Calculated properties

| Crystal | Space group | System | Theory | Remark | Result |
|---|---|---|---|---|---|
| Mg2Cu3Zn | P63/mmc | Al substituting for Zn, 1 in 6 | r2SCAN | - | lattice constant a 5.034 Å; lattice constant c 7.888 Å; mean distance from the doped site to its 6 nearest neighbours 2.466 Å; change in volume per atom 0.198 % |
| K2Na2Zn3CdBi2Sb2 | Cm | - | LDA | doubtful: it includes the strain energy of another functional's geometry | energy of mixing from KNaCd2BiSb and KNaZn2BiSb in the P3m1 structure 1.627 meV/atom |
| rhombohedral ScNi₈Au₃ | R3m | - | HSE06 | doubtful: the average over energy may be far from the value at the Fermi level itself, and can even change the other way | density of states within about 0.4 eV of the Fermi level 0.588 states/eV per atom |
| hexagonal Ti₅In₃ | P6₃/mcm | substitutional Mg impurity at the In site, site fraction 1/12 | rMS-RPBEl | - | density of states within about 0.4 eV of the Fermi level 1.200 states/eV per atom |
| Au5AgGa2 | I4/mcm | Cu substituting for Ag, 1 in 4 | HSE06 | - | substitution energy -0.09 eV |
| NaGaPH | Cmc21 | - | PBEsol | - | calculated band gap 1.85 eV |
| Nb4GaC2P | P-6m2 | Li substituting for Ga, 1 in 4 | r2SCAN | - | lattice constant a 3.235 Å; lattice constant c 12.48 Å; mean distance from the doped site to its 6 nearest neighbours 2.867 Å; change in volume per atom 0.305 % |
| triclinic CdZn₇S₆Se₂ | P1 | neutral Zn vacancy (site 5 of 7), 32-atom supercell | r2SCAN | - | net spin moment of the cell 1.944 μB; largest spin moment on one atom 0.328 μB |